DFT results

Rb2LiYF6 in Fm-3m was studied in hybrid DFT (HSE06), where its calculated smallest direct gap equals 9.35 eV. When LiTaO3 (R3c) is measured, the smallest direct gap is 4.9 eV (298 K). ferroelectric LiTaO3 was studied in hybrid DFT (HSE06), where its calculated smallest direct gap equals 5.49 eV. Within rev-vdW-DF2, PbBrCl in Pnma is found to have a calculated smallest direct gap of 3.49 eV. Within hybrid DFT (HSE06), LiCaAl3N4 in I41/a is found to have a calculated smallest direct gap of 4.56 eV. double perovskite Ba2ScNbO6 in Fm-3m was studied in DFT (r2SCAN), where its calculated smallest direct gap equals 3.22 eV. BeCO3 in C2221 was studied in DFT (r2SCAN), where its calculated smallest direct gap equals 6.02 eV. Within r2SCAN+rVV10, LiSbP2Se6 in P21 is found to have a calculated smallest direct gap of 1.61 eV. Within hybrid DFT (HSE06), YGaTeO6 in P312 is found to have a calculated smallest direct gap of 5.60 eV and a theoretical density of 5.78 g/cc. NaY(IO3)4 in Cc was studied in hybrid DFT (HSE06), where its calculated smallest direct gap equals 4.64 eV. Within hybrid DFT (HSE06), LaBi3S6 in Pmc21 is found to have a calculated smallest direct gap of 2.15 eV and a calculated band gap in the presence of spin-orbit coupling of 1.58 eV. Within hybrid DFT (HSE06), SnGe2O6 in P312 is found to have a calculated smallest direct gap of 2.54 eV, a theoretical density of 6.70 g/cc and an energy relative to competing phases of 217 meV/atom. In experiments on CuGaS2 (chalcopyrite, I-42d), the band gap is 2.43 eV (300 K) and the density is 4.35 g/cm³. Within hybrid DFT (HSE06), CuAu-type CuGaS2 is found to have a calculated smallest direct gap of 1.74 eV, a theoretical density of 4.33 g/cc and an energy relative to competing phases of 12 meV/atom. RbTlI3Br in I4mm was studied in hybrid DFT (HSE06), where its calculated smallest direct gap equals 2.73 eV. BaSr2Br5Cl in Pm was studied in hybrid DFT (HSE06), where its calculated smallest direct gap equals 5.11 eV and its theoretical density equals 4.48 g/cc. Within r2SCAN+rVV10, Ca2Sb in I4/mmm is found to have a calculated smallest direct gap of 0.19 eV. Within hybrid DFT (HSE06), Cs2PtTe2 in Immm is found to have a calculated smallest direct gap of 2.34 eV. double perovskite Cs2NaBiF6 was studied in DFT (r2SCAN), where its calculated smallest direct gap equals 5.79 eV. MnGe3Te4 in P3m1 was studied in hybrid DFT (HSE06), where its calculated smallest direct gap equals 0.58 eV. Within hybrid DFT (HSE06), Tl2SnGeI6 in R3 is found to have a calculated smallest direct gap of 1.37 eV. Experimentally, KAlSiO4 (P63) has a density of 2.59 g/cm³ (kalsilite, hexagonal, 293 K). kalsilite (KAlSiO4) in P63 was studied in hybrid DFT (HSE06), where its calculated smallest direct gap equals 6.38 eV, its theoretical density equals 2.58 g/cc and its energy relative to competing phases equals -47 meV/atom. Within hybrid DFT (HSE06), SbBrF2 in Ama2 is found to have a calculated smallest direct gap of 4.47 eV. GeBrF3 in I4mm was studied in hybrid DFT (HSE06), where its calculated smallest direct gap equals 2.91 eV. Within hybrid DFT (HSE06), K2PdBr6 in I4/m is found to have a calculated smallest direct gap of 1.64 eV. BeC7N2 in I-4m2 was studied in hybrid DFT (HSE06), where its calculated smallest direct gap equals 4.05 eV.